Simulation summary

DD-r2SCAN gives B on C's site next to B on Si's site in 3C-SiC [F-43m] (in its lowest form at each charge) (remark: not checked against measurements) a defect relaxation volume in charge state -1 at EF = E_VBM of -0.8 Å3, a relaxation volume of the defect with charge -1, electron chemical potential at the CBM of -0.5 Å3, a linear strain dependence of the formation energy under in-plane biaxial tension on (001), defect charge -1, Fermi level pinned at the valence band edge of 16 meV/%, a lowest slope of formation energy vs. tensile strain among defect orientations, uniaxial stress along [110], charge -1, Fermi level at the valence band maximum of 3 meV/% and a maximum strain derivative of the defect formation energy over orientations, uniaxial tension along [110], charge state -1, Fermi level at the VBM of 14 meV/%.

DD-r2SCAN predicts that a Tc-for-Ga substitution in indium gallium zinc oxide InGaZnO₄ [P2/m, #10] (with its cations ordered, in its lowest form at each charge) (remark: not checked against measurements) has a V_rel (q = 0) of 7.2 Å3.

DFT-r2SCAN predicts that a Ru_{i} center in Ge (in the lowest form on its migration path) (remark: this method missed its lab check) has a V_rel (q = 0) of 8.6 Å3.

DFT-HSE06 predicts that a W_{Al} center in α-Al2O3 [R-3c] (in its lowest form at each charge) (remark: not checked against measurements) has a V_rel (q = 0) of 9.7 Å3.

DFT-HSE06 gives F on O's site next to a vacancy of La in hexagonal La2O3 [P-3m1] (in its lowest form at each charge) (remark: an unsure charge correction; not checked against measurements) a defect relaxation volume in charge state -3 at EF = E_VBM of 11.0 Å3 and a relaxation volume of the defect with charge -3, electron chemical potential at the CBM of 8.5 Å3.

DD-r2SCAN predicts that v_{Al}–H_{i} in AlN (aluminum nitride) (in its lowest form at each charge) (remark: the spin is unsure; not checked against measurements) has a V_rel (q = 0) of 3.9 Å3, a dE_f/dε for biaxial strain in the (001) plane, tension positive, q = 0 of -78 meV/%, a rate of change of the formation energy with uniaxial-stress tensile strain along [100], q = 0, lowest value over orientations of -32 meV/% and a highest slope of formation energy vs. tensile strain among defect orientations, uniaxial stress along [100], charge 0 of -19 meV/%.

DFT-HSE06 predicts that Sr on Zr's site in monoclinic ZrO2 [P21/c] (in its lowest form at each charge) (remark: not checked against measurements) has a defect relaxation volume in charge state -2 at EF = E_VBM of 13.4 Å3, a relaxation volume of the defect with charge -2, electron chemical potential at the CBM of 14.6 Å3, a linear strain dependence of the formation energy under in-plane biaxial tension on (001), defect charge -2, Fermi level pinned at the valence band edge of -321 meV/% and a formation energy strain slope, uniaxial tension ∥ [100], q = -2, EF − E_VBM = 0 of -145 meV/%.

DFT-r2SCAN gives N_{As}–H_{i} in GaAs (gallium arsenide) (in its lowest form at each charge) a defect relaxation volume in charge state +1 at EF = E_VBM of -8.5 Å3, a relaxation volume of the defect with charge +1, electron chemical potential at the CBM of 9.2 Å3, a linear strain dependence of the formation energy under in-plane biaxial tension on (001), defect charge +1, Fermi level pinned at the valence band edge of 44 meV/%, a lowest slope of formation energy vs. tensile strain among defect orientations, uniaxial stress along [110], charge +1, Fermi level at the valence band maximum of -15 meV/% and a maximum strain derivative of the defect formation energy over orientations, uniaxial tension along [110], charge state +1, Fermi level at the VBM of 59 meV/%.

DFT-r2SCAN predicts that interstitial H diffusion in orthorhombic RhSi (rhodium silicide) [Pnma] (at the highest saddle for diffusion along [010], H next to 1 Rh and 2 Si) (remark: rough, from a coarse k-mesh) has a relaxation volume of 2.9 Å3.

DD-r2SCAN predicts that F on O's site next to F on O's site in alpha-quartz SiO2 [P3221] (in its lowest form at each charge) (remark: the pair may not be bound; not checked against measurements) has a defect relaxation volume in charge state -2 at EF = E_VBM of -4.4 Å3, a relaxation volume of the defect with charge -2, electron chemical potential at the CBM of -45.7 Å3, a linear strain dependence of the formation energy under in-plane biaxial tension on (001), defect charge -2, Fermi level pinned at the valence band edge of 23 meV/%, a lowest slope of formation energy vs. tensile strain among defect orientations, uniaxial stress along [100], charge -2, Fermi level at the valence band maximum of -42 meV/% and a maximum strain derivative of the defect formation energy over orientations, uniaxial tension along [100], charge state -2, Fermi level at the VBM of 75 meV/%.

DFT-HSE06 predicts that a Cl_{i} center in C-type Y2O3 (in the lowest form on its migration path) (remark: a rival form or path lies close; not checked against measurements) has a defect relaxation volume in charge state -1 at EF = E_VBM of 18.8 Å3 and a relaxation volume of the defect with charge -1, electron chemical potential at the CBM of 14.2 Å3.

DD-r2SCAN gives an As_{N} center in GaN (gallium nitride) (in its lowest form at each charge) (remark: not checked against measurements) a defect relaxation volume in charge state +1 at EF = E_VBM of 16.9 Å3, a relaxation volume of the defect with charge +1, electron chemical potential at the CBM of 22.9 Å3, a linear strain dependence of the formation energy under in-plane biaxial tension on (001), defect charge +1, Fermi level pinned at the valence band edge of -312 meV/%, a lowest slope of formation energy vs. tensile strain among defect orientations, uniaxial stress along [100], charge +1, Fermi level at the valence band maximum of -129 meV/% and a maximum strain derivative of the defect formation energy over orientations, uniaxial tension along [100], charge state +1, Fermi level at the VBM of -56 meV/%.

DD-r2SCAN gives vanadium incorporated on the B sublattice in cubic BN [F-43m] (in its lowest form at each charge) (remark: not checked against measurements) a defect relaxation volume in charge state +1 at EF = E_VBM of 10.2 Å3, a relaxation volume of the defect with charge +1, electron chemical potential at the CBM of 10.8 Å3, a min. slope of formation energy vs. (001) biaxial tensile strain across orientational variants of the defect, q = +1, EF = VBM of -430 meV/%, a maximum dE_f/dε over defect orientations for biaxial tensile strain in the (001) plane, q = +1, EF at the VBM of -367 meV/%, a lowest slope of formation energy vs. tensile strain among defect orientations, uniaxial stress along [110], charge +1, Fermi level at the valence band maximum of -217 meV/% and a maximum strain derivative of the defect formation energy over orientations, uniaxial tension along [110], charge state +1, Fermi level at the VBM of -185 meV/%.

RPBE predicts that a v_{Si} center in CaF2-type CoSi2 (remark: not checked against measurements) has a relaxation volume of -4.8 Å3, a rate of change of formation energy with (001) in-plane biaxial tensile strain of 38 meV/% and a slope of defect formation energy vs. axial tensile strain, uniaxial stress in the [100] direction of 12 meV/%.

DFT-r2SCAN predicts that a Cr_{Ta} center in cubic Ta [Im-3m] (remark: it's magnetic in only some functionals) has an Ω_rel (supercell size: 216 sites) of -4.3 Å3, a nearest defect atom–Ta distance of 2.83 Å, a Bader charge on the Cr point-defect atom of -0.07 e and a Cr defect site moment along the supercell's total magnetic moment of 2.43 μ_B.

DFT-PBEsol gives Mn_{Ti}–v_{Ti} in C54 TiSi2 [Fddd] (in the lowest form on its migration path) (remark: a rival form or path lies close; not checked against measurements) a relaxation volume of -12.5 Å3.

DFT-PBEsol predicts that Bi on Si's site next to a vacancy of Si in diamond cubic Si [Fd-3m] (in the lowest form on its migration path) (remark: the same calculation in r2SCAN missed its lab check) has a defect relaxation volume in charge state -1 at EF = E_VBM of -5.2 Å3 and a relaxation volume of the defect with charge -1, electron chemical potential at the CBM of -2.2 Å3.

RPBE predicts that an Au_{W} center in W (remark: the same calculation in PBEsol missed its lab check) has a relaxation volume of 1.8 Å3, a rate of change of formation energy with (110) in-plane biaxial tensile strain of -39 meV/% and a slope of defect formation energy vs. axial tensile strain, uniaxial stress in the [100] direction of -15 meV/%.

DFT-r2SCAN predicts that Al_{Ti}–v_{O} in anatase TiO2 (in its lowest form at each charge) (remark: not checked against measurements) has a defect relaxation volume in charge state +2 at EF = E_VBM of 5.3 Å3 and a relaxation volume of the defect with charge +2, electron chemical potential at the CBM of 4.2 Å3.

RPBE gives a vacancy of Co in Co [Fm-3m] (remark: this method missed its lab check) a relaxation volume of -3.4 Å3, a rate of change of formation energy with (111) in-plane biaxial tensile strain of 58 meV/% and a slope of defect formation energy vs. axial tensile strain, uniaxial stress in the [100] direction of 11 meV/%.

DFT-HSE06 predicts that F_{O}–Si_{Hf} in monoclinic HfO2 [P2_1/c] (in its lowest form at each charge) (remark: not checked against measurements) has a defect relaxation volume in charge state +1 at EF = E_VBM of -2.7 Å3, a relaxation volume of the defect with charge +1, electron chemical potential at the CBM of -2.6 Å3, a linear strain dependence of the formation energy under in-plane biaxial tension on (001), defect charge +1, Fermi level pinned at the valence band edge of 194 meV/% and a formation energy strain slope, uniaxial tension ∥ [100], q = +1, EF − E_VBM = 0 of 68 meV/%.

DFT-r2SCAN gives a Te_{Cu} center in cubic Cu [Fm-3m] an Ω_rel (supercell size: 216 sites) of 13.8 Å3, a nearest defect atom–Cu distance of 2.64 Å and a Bader charge on the Te point-defect atom of -0.16 e.

DFT-r2SCAN predicts that interstitial N diffusion in cubic intermetallic RhAl [Pm-3m] (at the highest saddle for diffusion in three dimensions, N next to 2 Al and 2 Rh) (remark: rough, from a coarse k-mesh) has a relaxation volume of 11.1 Å3.

DFT-r2SCAN gives Sn on Ni's site next to a vacancy of Ni in MnP-type NiSi [Pnma] (in the lowest form on its migration path) (remark: a rival form or path lies close; not checked against measurements) a relaxation volume of 9.8 Å3.

DFT-HSE06 predicts that interstitial H next to interstitial H in HfSiO4 [I41/amd] (in its lowest form at each charge) (remark: not checked against measurements) has a defect relaxation volume in charge state -2 at EF = E_VBM of 4.8 Å3, a relaxation volume of the defect with charge -2, electron chemical potential at the CBM of -3.1 Å3, a linear strain dependence of the formation energy under in-plane biaxial tension on (001), defect charge -2, Fermi level pinned at the valence band edge of 38 meV/% and a formation energy strain slope, uniaxial tension ∥ [100], q = -2, EF − E_VBM = 0 of 18 meV/%.

RPBE gives an Al_{Nb} center in Nb (remark: the same calculation in PBEsol missed its lab check) a relaxation volume of -2.4 Å3, a rate of change of formation energy with (110) in-plane biaxial tensile strain of 13 meV/% and a slope of defect formation energy vs. axial tensile strain, uniaxial stress in the [100] direction of 7 meV/%.

HSEsol predicts that a Mg_{Ga} center in beta-Ga2O3 [C2/m] (in its lowest form at each charge) (remark: not checked against measurements) has a defect relaxation volume in charge state -1 at EF = E_VBM of 3.0 Å3, a relaxation volume of the defect with charge -1, electron chemical potential at the CBM of -4.1 Å3, a linear strain dependence of the formation energy under in-plane biaxial tension on (001), defect charge -1, Fermi level pinned at the valence band edge of -52 meV/% and a formation energy strain slope, uniaxial tension ∥ [100], q = -1, EF − E_VBM = 0 of -14 meV/%.

DFT-r2SCAN gives F trapped at a vacancy of N in HfN [Fm-3m] (F next to 6 Hf) (remark: rough, from a coarse k-mesh) a relaxation volume of 3.9 Å3.

DFT-HSE06 predicts that a Mg_{i} center in monoclinic HfZrO4 (hafnium zirconium oxide) [Pc] (an ordered alloy, in the lowest form on its migration path) (remark: a rival form or path lies close; not checked against measurements) has a defect relaxation volume in charge state +2 at EF = E_VBM of 16.3 Å3 and a relaxation volume of the defect with charge +2, electron chemical potential at the CBM of 19.8 Å3.

DFT-r2SCAN predicts that Si on Al's site in zinc-blende AlAs [F-43m] (in its lowest form at each charge) (remark: not checked against measurements) has a defect relaxation volume in charge state +1 at EF = E_VBM of -3.9 Å3, a relaxation volume of the defect with charge +1, electron chemical potential at the CBM of -7.1 Å3, a linear strain dependence of the formation energy under in-plane biaxial tension on (001), defect charge +1, Fermi level pinned at the valence band edge of 20 meV/% and a formation energy strain slope, uniaxial tension ∥ [110], q = +1, EF − E_VBM = 0 of 10 meV/%.

RPBE gives interstitial B in rock-salt TiC [Fm-3m] (in the lowest form on its migration path) (remark: not checked against measurements) a relaxation volume of 7.1 Å3.

DFT-r2SCAN predicts that Se on Mo's site in Mo [Im-3m] has an Ω_rel (supercell size: 216 sites) of -0.6 Å3, a nearest defect atom–Mo distance of 2.74 Å and a Bader charge on the Se point-defect atom of -0.88 e.